Within HSE06@PBE, a (10-10)-oriented slab of S1 Zn1 (about 13 Å thick) is found to have an electron affinity of 3.5 eV.
Within rev-vdW-DF2, a sheet of CrPCl in P3m1 (1 layer) (remark: doubtful) is found to have an electron affinity of 5.7 eV.
Within DFT (PBEsol), a (10-10)-oriented slab of Ga1 Sb1 (about 11 Å thick, with P for the outermost Sb) is found to have an electron affinity of 4.6 eV.
Within DFT (LDA), a 2D sheet of Pt2 S4 Se2 Zr1 is found to have an electron affinity of 4.9 eV.
An As-for-Se substitution (AsSe) (site 2 of 2) in a sheet of Al6 S1 Se3 Te2 (1 in 9) was studied in HSEsol (remark: doubtful), where its electron affinity equals 5.0 eV.
The (110) surface of tetragonal BaO2 in I4/mmm (13.3 Å film) was studied in DFT (r2SCAN), where its electron affinity equals 0.6 eV.
Within PBE+D3(BJ), a 2D sheet of Pt1 S2 in P-3m1, #164 (1 layer) is found to have an electron affinity of 4.5 eV.
Within PBE0@PBE, a 2D sheet of Cd1 Pb1 Te2 in R3m, #160 (3 layers) is found to have an electron affinity of 4.2 eV.
Within HSE06@PBE, the (100) surface plane of R-Nb2O5 (19.3 Å film) is found to have an electron affinity of 3.7 eV. When Nb2O5 (phase not stated) is measured, the electron affinity is 4.33 eV.
The (11-20) surface plane of As2 Ga1 In1 in P3m1, #156 (8.3 Å film) was studied in r²SCAN0, where its electron affinity equals 3.3 eV.
The (11-20) surface of delafossite CuInO2 in R-3m (6.7 Å film) was studied in DFT (r2SCAN), where its electron affinity equals 4.1 eV.
The (010) surface of monoclinic HfO2 in P21/c (7.7 Å film) was studied in LAK, where its electron affinity equals 1.9 eV. When HfO2 (phase not stated) is measured, the electron affinity is 2.5 eV.
Within RPBE, the (110) surface plane of Hf1 O4 Zr1 in I4_1/a, #88 (7.1 Å film) is found to have an electron affinity of 2.0 eV.
The (100) surface plane of anti-Ruddlesden-Popper Ca4P2O (4.5 Å film) was studied in PBE+D4, where its electron affinity equals 1.8 eV.
Pb substituting for In in a sheet of InTe (5.56% Pb) was studied in hybrid DFT (HSE06), where its electron affinity equals 4.3 eV.
A 2D sheet of Pt1 S3 Se1 Sn1 in Pm, #6 (1 layer) was studied in PBE+D3(BJ) (remark: doubtful), where its electron affinity equals 4.9 eV.